Calculated properties

HfNi2Rh in P4/mmm; DFT-r2SCAN; cell volume per atom: 13.5 Å³/atom
InLa₃Pt₈ in R3m; DFT-r2SCAN; C11: 212 GPa; C12: 116 GPa; C13: 96.2 GPa; C33: 246 GPa; C44: 40.7 GPa; C14: 0.0 GPa
NaBaPtH3 in P63/mmc; DFT-r2SCAN; VB1–VB2 splitting: 0.55 eV
Cu₂Pd₃Y₂ in C2/m; DFT-r2SCAN; C_abs/V of a small sphere in water (400–700 nm): 19 μm²/μm³; C_abs/V of a small sphere in water (700–1350 nm): 5.2 μm²/μm³